Calculated properties

We ran r2SCAN+D3(BJ) on BSeCl [Amm2, #38] (+2% [010] uniaxial strain) and found that its lowest optical phonon at the zone centre (negative if imaginary) is 59.60 cm⁻¹.
We ran MACE-MPA-0 (machine-learned potential) on SrMgTaPt₂ [I4̄m2, #119] and found that its lowest optical phonon at the zone centre (negative if imaginary) is 78.74 cm⁻¹.
When Rb₂ZrCl₆ [P3̄m1, #164] is calculated with DFT-PBEsol, the lowest optical phonon at the zone centre (negative if imaginary) is 21.85 cm⁻¹, the mean electronic relative permittivity is 3.148, the long-wavelength refractive index (mean over directions) is 1.774 and the birefringence (extraordinary less ordinary index) is -0.028.
We ran DFT-PBEsol on GeS₂ [P3₁21, #152] (under biaxial strain of -1.5% in the (0001) plane) and found that its lowest optical phonon at the zone centre (negative if imaginary) is 59.24 cm⁻¹.